Computed values

Crystal & Symmetry & Case & Functional & Remark & Result \\
\hline
1T-chromium ditelluride & - & two-dimensional crystal, number of layers: 2 & r²SCAN+rVV10 & - & calculated band gap E_g 0.00 eV \\
Fe₃Pt & P6₃/mmc & - & GGA-PBEsol & - & lowest ω_opt(Γ) (< 0 if imaginary) 45.11 cm⁻¹ \\
SrZnOTe(100) slab & Cmc2₁ & 6.4 Å thick film & HSE06 & - & calculated band gap E_g 3.10 eV \\
Ni5Si & P-62m & (10-10) surface, 14.7 Å film & HSE06 & - & calculated band gap E_g 0.00 eV \\
K₂CuNbSe₄(100) slab & Fddd & 5.7 Å thick film & r²SCAN+D3(BJ)-ATM & doubtful: it includes the strain energy of another functional's geometry & γ_surf 0.97 J/m2 \\
YPo & Fm-3m & (10-10) surface, 5.1 Å film & GGA-PBEsol & - & E_vac − E_VBM 3.57 eV \\
PtAg4Cu3 & Pmmm & - & GGA-PBEsol & - & calculated band gap E_g 0.00 eV \\
Pt₈Al(100) slab & I4/mmm & 8.3 Å thick film & r²SCAN & - & E_vac − E_F 5.22 eV \\
LuPb2 & I4/mmm & (101) surface, 7.3 Å film & GGA-PBEsol & - & E_vac − E_F 3.56 eV \\
AgInTe₂ (silver indium telluride) & I4̄2d & point defect S_Te, substituted fraction x = 1/16 & r²SCAN & - & energy of substitution -0.25 eV \\
InGeTe₃ & - & two-dimensional crystal & TM & - & electron affinity (EA) 4.22 eV \\
Co2GeSi & R3 & Cu substituting for Ge (site 2 of 2), 1 in 8 & GGA-PBEsol & doubtful & energy of substitution 0.91 eV \\
SrZrPI(112̄0) slab & R3m & 8.1 Å thick film & r²SCAN+rVV10 & doubtful: it includes the strain energy of another functional's geometry & γ_surf 0.77 J/m2 \\
TiW₂CrN₂ & P4mm & - & MACE-MPA-0 (machine-learned potential) & - & E_form -0.68 eV atom⁻¹ \\
Ba₂CoN₂(001) slab & I4/mmm & 6.3 Å thick film & LDA & - & net magnetization 0.20 μB/atom \\
CaZrP₂ & - & thin (112̄0)-oriented layer, film thickness ~9 Å, plane indexed on the ordered lattice, Ba replacing the outermost Ca atoms & GGA-PBEsol & - & average distance from each atom to its closest neighbor 2.636 Å; height difference Δz between the highest and lowest atoms 8.768 Å; nearest-neighbor distance between a substituted site and the rest of the film 3.050 Å \\
RuRh2Co & R-3m & - & r²SCAN & - & elastic constant C12 165.3 GPa; elastic constant C13 136.1 GPa; elastic constant C33 502.1 GPa; elastic constant C44 54.91 GPa; maximum local spin moment 2.114 μB; ν_H 0.351 \\
MgCd3ZnTe5 & Cm & neutral Zn-on-Te antisite (next to 3 Cd and 1 Zn), 30-atom cell & r²SCAN & - & calculated maximum gap around the Fermi energy 0.725 eV; calculated HOMO-LUMO energy gap ΔE_HL 0.000 eV \\
ordered GaP₀.₇₅Sb₀.₂₅(100) slab & I4̄2m & 8.4 Å thick film & HSE06 & doubtful: it includes the strain energy of another functional's geometry & γ_surf 1.09 J/m2 \\
BaFeCoP₂ & I4̄m2 & - & PET-OMat-S (machine-learned potential) & - & elastic constant C44 52.63 GPa; ν_H 0.218; longitudinal wave velocity of the polycrystalline aggregate 5.311 km/s; transverse sound velocity v_t of the polycrystalline aggregate 3.190 km/s; θ_D from the mean sound velocity 400.8 K \\
Cu₂InGaO₄ & Imm2 & point defect Ge_In, substituted fraction x = 1/4 & HSE06 & doubtful: the k-mesh, or the interpolation on it, may be too coarse & calculated maximum gap around the Fermi energy 1.232 eV \\
SrYPd₂ & Pm & - & r²SCAN & - & density ρ 6.532 g/cm3; average distance from each atom to its closest neighbor 2.924 Å; mean bond length at the Y site for 7-fold coordination 3.061 Å; mean bond length at the Sr site for 7-fold coordination 3.129 Å \\
NbSnPb & Cc & - & SG4 & - & mean atomic volume 22.7 Å3/atom \\
Ba₄InO & - & thin (001)-oriented layer, film thickness ~9 Å, plane indexed on the ordered lattice, Sr replacing the outermost Ba atoms & HSE06 & doubtful: this k-mesh is coarse for a metal & E_vac − E_F 2.32 eV \\